First-principles data

[v2-sregTM] Sr4Zn3Ga in Pmm2: theoretical bandgap = 0.00 eV
[MS1] Pd2CoIn in P4/mmm: theoretical bandgap = 0.00 eV
[HSE06+D3] C8H9BrN2O3 in P-1: theoretical bandgap = 4.40 eV
[r2SCAN] CuGaSiTe4 in I-4, using the CuInSiTe4 cell parameters: theoretical bandgap = 1.18 eV
[LDA] CrAu3 in Pm-3m, -2% biaxial strain in the (001) plane: theoretical bandgap = 0.00 eV
[LDA] RhPd in I41/amd: theoretical bandgap = 0.00 eV
[HSE06] Tl3SeO4F in I4/mcm: theoretical bandgap = 4.26 eV
[HSE06+D3] C16H8Br2As2O2 in P21/c (remark: doubtful: the cells may differ in a second way, such as a distortion that only some of them made, so their differences needn't come from the stated change): theoretical bandgap = 1.23 eV